Computed values

crystal, space group, system, method, result
Ga3AlP3N, Pmm2, -, DFT-r2SCAN, a-axis length 3.655 Å; unit-cell parameter b 7.428 Å; cell length c 5.152 Å; mass per unit volume 4.072 g/cm³; average distance from each atom to its closest neighbor 2.166 Å
YSeO3F, P2_1/m, +0.75% uniaxial strain along [100], DFT-r2SCAN, a-axis length 4.419 Å; unit-cell parameter b 7.010 Å; cell length c 6.550 Å; mass per unit volume 3.868 g/cm³; average distance from each atom to its closest neighbor 1.863 Å; shortest Y–neighbor distance in the first coordination shell 2.201 Å